## RaLaF5 [C2/c]
DFT-r2SCAN results
effective mass of holes at 21° to the bc-plane normal: 3.1 m_e
hole eff. mass (15° from [10−1]): 9.5 m_e
hole effective mass along b: 28 m_e

## C6H19N4O7P [P2_1]
r2SCAN+rVV10 results
hole effective mass along b: 16 m_e
c-axis hole effective mass: 19 m_e

## Tl2AtBr [R-3m]
r2SCAN+rVV10 results
mh (∥ ab): 0.38 m_e
c-axis hole effective mass: 0.46 m_e

## CsRe3O6F10 [P-1]
DFT-r2SCAN results
valence-band hole effective mass at an angle of 9° to c: 33 m_e

## TbPO4 [P21/c]
DFT-r2SCAN results
hole effective mass along b: 2.4 m_e
valence-band hole effective mass at an angle of 8° to c: 7.5 m_e
effective mass of holes at 8° to the bc-plane normal: 13 m_e

## YAuO3 [P21/m]
DFT-r2SCAN results
hole eff. mass (3° from [101]): 1.1 m_e
hole effective mass along b: 1.3 m_e
hole eff. mass (28° from a): 7.2 m_e

## Rb3EuSi2O7 [P63/mmc]
DFT-r2SCAN results
mh (∥ ab): 12 m_e
c-axis hole effective mass: 9.6 m_e

## Sr2HoCu2GaO7 [Ima2]
DFT-r2SCAN results
hole effective mass along b: 0.32 m_e
c-axis hole effective mass: 0.49 m_e

## Cs3ErY2S6 [C2/m]
r2SCAN+rVV10 results
hole effective mass along b: 0.73 m_e
mh* along a: 0.73 m_e
effective hole mass along the ab-plane normal: 4.8 m_e

## Ca2SiS4 [Ama2]
DFT-r2SCAN results
mh* along a: 0.92 m_e
hole effective mass along b: 1.2 m_e
c-axis hole effective mass: 2.4 m_e

## RbTmMgTe3 [Cmcm]
r2SCAN+rVV10 results
mh* along a: 0.26 m_e
c-axis hole effective mass: 1.1 m_e
hole effective mass along b: 2.4 m_e

## Cs3KCu2P2 [Pm]
r2SCAN+rVV10 results
hole eff. mass (7° from [101]): 4.8 m_e
hole mass mh (⊥ to that direction): 1.2 m_e

## PdC6N2H18Cl2 [C2/m]
r2SCAN+rVV10 results
hole effective mass along b: 8.2 m_e
effective mass of holes at 3° to the bc-plane normal: 39 m_e

## Na2ScSbSe4 [P2/m]
r2SCAN+rVV10 results
hole eff. mass (4° from a): 0.28 m_e
hole effective mass along b: 1.2 m_e
hole effective mass at 4° from the normal to the ab plane: 2.4 m_e

## Rb3K2OsO6 [C2/m]
DFT-r2SCAN results
hole eff. mass (12° from [101]): 6.1 m_e
hole eff. mass (12° from [10−1]): 12 m_e
hole effective mass along b: 19 m_e

## FrTcF6 [R-3m]
DFT-r2SCAN results
mh (∥ ab): 30 m_e
c-axis hole effective mass: 26 m_e

## C12H11IO [P-1]
r2SCAN+rVV10 results
hole eff. mass (6° from [111]): 3.2 m_e
hole eff. mass (11° from [01−1]): 21 m_e

## NaAgPbBr4 [Imma]
r2SCAN+rVV10 results
c-axis hole effective mass: 1.8 m_e
hole effective mass along b: 3.0 m_e
mh* along a: 5.7 m_e

## Pb13O10Br6 [C2/c]
DFT-r2SCAN results
hole effective mass along b: 2.0 m_e
hole eff. mass (6° from a): 5.5 m_e
hole effective mass at 6° from the normal to the ab plane: 14 m_e

## InCrS3 [P2_1/m]
r2SCAN+rVV10 results
c-axis hole effective mass: 0.44 m_e
hole effective mass along b: 1.8 m_e
hole effective mass perpendicular to the bc plane: 3.0 m_e

## InTaO4 [I4_1md]
DFT-r2SCAN results
mh (∥ ab): 1.9 m_e
c-axis hole effective mass: 3.0 m_e

## ThNI [P4/nmm]
r2SCAN+rVV10 results
mh (∥ ab): 0.89 m_e
c-axis hole effective mass: 5.9 m_e

## Cs2LiSrBr5 [Cmc21]
r2SCAN+rVV10 results
mh* along a: 3.7 m_e
c-axis hole effective mass: 11 m_e

## RbTlTcBr6 [C2/c]
r2SCAN+rVV10 results
effective mass of holes at 22° to the bc-plane normal: 7.2 m_e
hole effective mass along b: 15 m_e
hole eff. mass (9° from [10−1]): 17 m_e

## Pb4SBr6 [Cm]
r2SCAN+rVV10 results
hole eff. mass (5° from a): 2.2 m_e
hole effective mass along b: 4.2 m_e
hole effective mass at 5° from the normal to the ab plane: 12 m_e

## Li2ScPuO6 [R3]
DFT-r2SCAN results
mh (∥ ab): 2.9 m_e
c-axis hole effective mass: 2.5 m_e

## Cs2InVI6 [C2/m]
r2SCAN+U+rVV10 results
hole eff. mass (14° from a): 0.43 m_e
hole effective mass along b: 0.52 m_e
hole effective mass at 14° from the normal to the ab plane: 0.53 m_e

## InPO4·H2O [P-1]
DFT-r2SCAN results
hole eff. mass (8° from [111]): 3.6 m_e
hole eff. mass (15° from [01−1]): 5.6 m_e
hole eff. mass (15° from a): 20 m_e

## C6H14Cl2N8Sn [P2_1/c]
r2SCAN+rVV10 results
hole effective mass along b: 2.9 m_e
valence-band hole effective mass at an angle of 20° to c: 12 m_e
effective mass of holes at 20° to the bc-plane normal: 25 m_e

## C14H18ClNO3 [P-1]
r2SCAN+rVV10 results
hole eff. mass (4° from a): 7.8 m_e
hole effective mass at 4° from the normal to the ab plane: 34 m_e

## CdThMo3O12 [P6_3/m]
DFT-r2SCAN results
mh (∥ ab): 32 m_e
c-axis hole effective mass: 7.4 m_e

## KGdMgTe3 [Cmcm]
r2SCAN+rVV10 results
mh* along a: 0.37 m_e
hole effective mass along b: 1.5 m_e
c-axis hole effective mass: 2.2 m_e